{"formula": "amorphous In65Ga35 oxide", "xc": "DFT-r2SCAN", "remark": "a learned potential made the glass", "ε(0)": 14.614}
{"formula": "amorphous Zn0.53Si0.28W0.19O1.66", "xc": "DFT-r2SCAN", "remark": "a learned potential made the glass", "ε(0)": 8.691}
{"formula": "amorphous Zr0.47Mg0.3Ti0.23O1.7", "xc": "DFT-r2SCAN", "remark": "a learned potential made the glass", "ε(0)": 19.792}
{"formula": "amorphous Ta0.78Nb0.12Hf0.1O2.45", "xc": "DFT-r2SCAN", "remark": "a learned potential made the glass", "ε(0)": 17.625}